{"compound": "AlIn₄PSb₄", "space_group": "Imm2", "method": "r²SCAN", "volume [Å³ per atom]": 31.8}
{"compound": "SbAsO₃", "space_group": "P2₁/c", "system": "freestanding sheet, layer count 1", "method": "MACE-MPA-0+D3(BJ) (machine-learned potential)", "ΔHf [eV atom⁻¹]": -1.38}